Computed values

LiBa3Ir2O9 (space group P6_3/mmc)
functional: r2SCAN meta-GGA
remark: the magnetic order is undecided
largest site-resolved magnetic moment: 0.79 Bohr magnetons
saturation magnetization: 0.00 T